triclinic Mo2RuTe4 in P-1, (100) face, 13.8 Å slab | HSE06 (remark: doubtful: it includes the strain energy of another functional's geometry) | surface energy σ 0.21 J/m²